First-principles data

reaction Pt(CH3)2(cod)* + H* → Pt(CH3)(cod)* + CH4* on Si-terminated PtSi(011) (axes b < a < c), cod: 1,5-cyclooctadiene
functional: harmonic transition-state theory on rev-vdW-DF2
remark: this method missed its lab check on barriers
log10 of the forward rate constant in s⁻¹ (200 °C, per site at unit coverages): 3.9
log10 of the forward rate constant in s⁻¹ (300 °C, per site at unit coverages): 5.4
log10 of the forward rate constant in s⁻¹ (400 °C, per site at unit coverages): 6.5
log10 of the backward rate constant in s⁻¹ (300 °C, per site at unit coverages): 0.1